Calculated properties

We ran PET-OMAD-S (machine-learned potential) on ordered Mg0.5Cd0.5Se [P3m1, No. 156] and found that its energy of formation is -0.9 eV/atom.
We ran r2SCAN+SOC on TiWRuIr [P4mm, No. 99] and found that its energy of formation is -0.2 eV/atom.
We ran TPSS on pyrite FeS2 [Pa-3] (remark: doubtful: it includes the strain energy of another functional's geometry) and found that its energy of formation is -0.5 eV/atom. As measured, it has a formation enthalpy of -178 kJ/mol (pyrite, 298 K).
When B2 RuSi is calculated with GGA-PBEsol, the energy of formation is -0.7 eV/atom. As measured, RuSi (phase not stated) has a formation enthalpy of -67 kJ/mol (298 K).
We ran r²SCAN on TiSiO4 [F-43m, No. 216] and found that its energy of formation is -3.1 eV/atom.
We ran SevenNet-0 (machine-learned potential) on RbO3I [R3m, No. 160] and found that its energy of formation is -1.0 eV/atom.
When antifluorite K2PtCl6 [Fm-3m, No. 225] is calculated with GGA-PBEsol, the energy of formation is -1.3 eV/atom. In experiments on it, the formation enthalpy is -1259 kJ/mol (298.15 K).
We ran GGA-PBEsol on IrRh3Al4 [Im-3m, No. 229] and found that its energy of formation is -1.1 eV/atom.
When TaSbS2 [P-6m2, No. 187] is calculated with GGA-PBEsol, the energy of formation is -0.8 eV/atom.
We ran PET-MAD-S 1.6 (machine-learned potential) on MgGeN2 [P3m1] and found that its energy of formation is -0.5 eV/atom.
When Y3PbS4 [Pm-3m] is calculated with PET-OMAD-S (machine-learned potential), the energy of formation is -1.7 eV/atom.
We ran GGA-PBE on Mo3NbN4 [P4/mmm, No. 123] (remark: doubtful: it includes the strain energy of another functional's geometry) and found that its energy of formation is -0.3 eV/atom.
When BaCd2Sb2 [P-3m1, No. 164] is calculated with GGA-PBE, the energy of formation is -0.6 eV/atom.
We ran GGA-PBEsol on LaPb3 [Pm-3m, No. 221] and found that its energy of formation is -0.5 eV/atom. In the lab, it shows a formation enthalpy of -49.18 kcal/mol (AuCu3 type, 298 K, DTA).
When WSiN2 [P3m1, No. 156] is calculated with GGA-PBE (remark: doubtful: it includes the strain energy of another functional's geometry), the energy of formation is -0.7 eV/atom.
When Al3NSb2 [I-4m2, No. 119] is calculated with r2SCAN+D3(BJ) (remark: doubtful: it includes the strain energy of another functional's geometry), the energy of formation is -0.2 eV/atom.